| formula | space group | theory | photon energy at which the direct absorption coefficient reaches 1 μm⁻¹ [eV] | computed E_onset − E_g [eV] | photon energy at which the direct absorption coefficient reaches 10 μm⁻¹ [eV] | α at 589 nm (direct transitions only) [per μm] | ideal solar cell efficiency η (thickness L = 0.5 μm, direct absorption) [%] |
|---|---|---|---|---|---|---|---|
| Li₂MoO₃(TeO₃) | P2₁/c | r2SCAN shifted to the HSE06 gap | 4.41 | 0.15 | 4.60 | 0.00 | 0.0 |
| PdC₁₀N₂H₈I₂Cl₂ | P-1 | r2SCAN+rVV10 shifted to the HSE06 gap | 4.03 | 0.39 | 4.84 | 0.00 | 0.2 |
| RbNbB2O6 | Pmn21 | r2SCAN shifted to the HSE06 gap | 5.47 | 0.64 | 5.81 | 0.00 | 0.0 |
| CsY(SO₄)₂ | P-3 | r2SCAN shifted to the HSE06 gap | 7.65 | 0.04 | 7.78 | 0.00 | 0.0 |